With HSE06-D3(BJ)//r2SCAN+rVV10 with a CCSD(T) cluster correction, we obtain for the reaction O-MoCl4* + H2O → O-MoCl3(OH)* + HCl (co-reactant's ligand exchange; following O-H* + MoCl5 → O-MoCl4* + HCl; the grafted Mo is bonded to one O of the surface) on hydroxylated α-cristobalite SiO2(101) with 4.9 single silanols per nm² (lateral cell area of 1.63 nm²) (remark: not checked against measurements) an adsorption energy of the reactant before it reacts (negative values mean binding) of -1.02 eV, an overall reaction energy, from separated reactants to separated products of 0.14 eV, an E_rxn with the gaseous product still adsorbed, relative to the separated reactants of -0.28 eV and an E_des (product) of 0.42 eV.
Calculations on the etch step (*Si)(*SiH)2SiH + HF(g) → (*Si)(*SiH)SiHF + *SiH2 (HF breaking the Si-Si chain bond) on Si(110), with one H on each top Si atom (1.25 nm² cell) with r2SCAN+rVV10 (remark: not checked against measurements) yield a ΔE_ads prior to reaction (< 0 when bound) of -0.16 eV and an energy change on forming the product from the separated reactants of -0.22 eV.
With rev-vdW-DF2//r2SCAN+rVV10, we obtain for the reaction Si3H8(g) + H* → Si2H5* + SiH4(g) (exchange with a surface group; the molecule's Si atom gives one of its own H atoms to the leaving group, and takes the surface's) at a surface Ge atom on H-terminated Ge(110) (lateral cell area of 1.36 nm²) (remark: not checked against measurements) an adsorption energy of the reactant before it reacts (negative values mean binding) of -0.34 eV, an overall reaction energy, from separated reactants to separated products of -0.46 eV, an E_rxn with the gaseous product still adsorbed, relative to the separated reactants of -0.63 eV and an E_des (product) of 0.17 eV.
With RPBE//r2SCAN+rVV10, we obtain for the reaction Si2H6(g) + H* → SiH3* + SiH4(g) (exchange with a surface group; the molecule's Si atom gives one of its own H atoms to the leaving group, and takes the surface's) at a surface Si atom on Si(001)-(2×1)-H surface, one Ge atom located just below the surface reaction site (lateral cell area of 2.36 nm²) (remark: not checked against measurements) an adsorption energy of the reactant before it reacts (negative values mean binding) of 0.38 eV, an overall reaction energy, from separated reactants to separated products of -0.11 eV, an E_rxn with the gaseous product still adsorbed, relative to the separated reactants of 0.08 eV and an E_des (product) of -0.19 eV.
Calculations on the etch step (*N)2(*NH)SiF + HF(g) → (*N)2SiF2···*NH2 (HF adding across the Si-N back bond (to *NH); biaxially strained by +4%) on (0001)-oriented β-Si3N4 covered by NH2 and NH species at respective areal densities of 6.0 and 6.0 per nm² (1.62 nm² slab model) with HSE06-D3(BJ)//r2SCAN+rVV10 (remark: not checked against measurements) yield a ΔE_ads prior to reaction (< 0 when bound) of -0.66 eV, an energy change on forming the product from the separated reactants of 0.19 eV and an energy change on forming the product from the separated reactants at the most favourable site identified of 0.07 eV.